Computed values

[r2SCAN] Ba₃GeO₅(112) surface (#140): surface energy = 0.77 J m⁻²